First-principles data

| compound | space group | theory | result |
|---|---|---|---|
| BaCa2Ga2Al3 | P63/mmc | r2SCAN meta-GGA | interband ε2 (3 eV) 13; interband ε2 (5 eV) 5.7 |
| ScHf2Zn6 | P6/mmm | r2SCAN meta-GGA | interband ε2 (3 eV) 9.9; interband ε2 (5 eV) 11 |
| TiN | P6₃/mmc, #194 | r2SCAN meta-GGA | interband ε2 (3 eV) 4.8; interband ε2 (5 eV) 4.4 |
| La₂Ir₇ | R3̄m, #166 | r2SCAN meta-GGA | interband ε2 (3 eV) 16; interband ε2 (5 eV) 9.3 |
| Ca₂LaYSe₄ | P2/m, #10 | r²SCAN+rVV10 | interband ε2 (3 eV) 0.86; interband ε2 (5 eV) 6.1 |
| ScHfNi₄ | F4̄3m, #216 | r2SCAN meta-GGA | interband ε2 (0.5 eV) 88; interband ε2 (0.75 eV) 57; interband ε2 (1 eV) 36; interband ε2 (1.25 eV) 45; interband ε2 (1.5 eV) 59; interband ε2 (2 eV) 21 |
| ZrPtCuIn | F-43m | r2SCAN meta-GGA | interband ε2 (0.5 eV) 0.09; interband ε2 (0.75 eV) 1.7; interband ε2 (1 eV) 19; interband ε2 (1.25 eV) 41; interband ε2 (1.5 eV) 32; interband ε2 (2 eV) 15 |
| Sc₂TiP₃ | C2/m, #12 | r2SCAN meta-GGA | interband ε2 (3 eV) 13; interband ε2 (5 eV) 9.1 |